Computed values

Alᵢ in PtAl (P2₁3) was studied in DFT-PBEsol (remark: the same calculation in r2SCAN missed its lab check on diffusion in compounds; its lowest form is Al on Pt's site plus Pt interstitial), where its migration barrier equals 0.49 eV, its activation energy of diffusion, formation plus migration (stoichiometric crystal at 300 °C) equals 5.14 eV and its migration barrier counted from the lowest metastable state on its path equals 0.04 eV.
Interstitial Ti in 4H-SiC (P63mc) (4H polytype, charge +2, spin 1, about C3v symmetry) was studied in DFT-HSE06, where its net spin on all the C atoms equals 0.53 electrons, its net spin on all the Si atoms equals 0.32 electrons and its net spin on all the Ti atoms equals 1.15 electrons.
Within r2SCAN+rVV10, the band of the bend of OH bonded to Si (mixed with the Si-O stretch of OH bonded to Si; motion of the slab's own bonds; one mode per cell) at the reacting site after the step O-H* + SiCl4 → O-SiCl3* + HCl on SiO₂ (amorphous, surface OH: 4.1 nm⁻²) (A_cell = 1.5 nm²) (remark: not checked against measurements; one small patch, and a learned potential made the glass; the product may have lower forms; less sure, as it couples to atoms that were held) is found to have an infrared intensity (per cell, field normal to the surface) of 0.0 km/mol.
Within optB88-vdW//rev-vdW-DF2, a (110) slab of pentamolybdenum trisilicide (I4/mcm) (outer planes as cut: Mo2/Mo2Si2/Mo2/Si at depths of 0.0/1.4/2.7/3.6 Å, axes: 9.7 × 9.7 × 4.9 Å) (remark: not checked against measurements) is found to have a work function of 4.07 eV.
Within rev-vdW-DF2, the transition state for diffusion of F into the Si-terminated tetragonal MoSi2(112) surface (F coverage 1.2 atoms/nm², between the most stable surface site and the most stable subsurface site up to 2.15 Å deep) (remark: the saddle leads to a state with a displaced host atom) is found to have a vibrational frequency of F in the fixed host (lower of two modes across the path) of 273 cm⁻¹ and a vibrational frequency of F in the fixed host (higher of two modes across the path) of 346 cm⁻¹.
Within DFT-r2SCAN, Pnma Rh2Si(010) with one adsorbed F atom per cell (simulation cell covering 80 Å² of surface) is found to have a mean Si-F bond length between added atoms and the substrate of 1.66 Å.
The band of the in-plane vibration of H bonded to three Ru (4 modes per cell) at the reacting site after the step H2 → H* + H* (H2 dissociates at a bond to H) on bare Ru(0001) (1.0 nm² cell) was studied in DFT-PBEsol (remark: such values missed their lab check in r2SCAN+rVV10; the product may have lower forms), where its harmonic wavenumber (intensity-weighted mean) equals 827 cm-1.
Within r2SCAN with semicore states, an In atom (bonded to 5 O at 2.08 to 2.24 Å) in amorphous In-Zn-O with In:Zn = 1:2 (defect-free quenched configuration #2) (remark: such values missed their lab check, which had only other elements; a learned potential made the glass) is found to have a quadrupole coupling C_Q of ¹¹⁵In of 205 MHz.